Computed values

Compound  Case  Functional  Average Si–Ga bond length (3 bonds of the defect Si, 64-site supercell, single k-point) [angstrom]
GaAs  vacancy-Si pair (V_Ga–Si_As), C3v-symmetric defect, net charge -2  HSE06 at r2SCAN's lattice  2.406